Computed values

Calculations on Ga₃Al₂N₃As₂ (C2) with r2SCAN yield a V/N of 14.9 Å³ per atom.

Calculations on ordered PbSe₀.₇₅Te₀.₂₅ (P2₁/m) with PET-OMat-S (machine-learned potential) yield a V/N of 31.3 Å³ per atom.